With r2SCAN+rVV10, we obtain for a short-circuited W(110)/Hf₀.₅Zr₀.₅O₂(001)/W(110) capacitor with a polar Pca2_1 film (8 cation planes thick, ordered alloy, bcc W strained to fit the film, abrupt single-domain model, polarization counted from cubic fluorite, with Ti in place of the metal of the electrode's first plane at its top interface, polarized toward the top interface, at the interface that the polarization points toward) (remark: not checked against measurements; the film reconstructed here) a number of contacts from film O to electrode Ti, normalized by interface area of 22.7 per nm², a minimum distance between O in the film and Ti in the electrode of 1.94 Å, an average O(film)–Ti(electrode) contact distance of 2.15 Å, a number of contacts from film Zr to electrode Ti, normalized by interface area of 16.4 per nm², a minimum distance between Zr in the film and Ti in the electrode of 2.77 Å and an average Zr(film)–Ti(electrode) contact distance of 3.35 Å.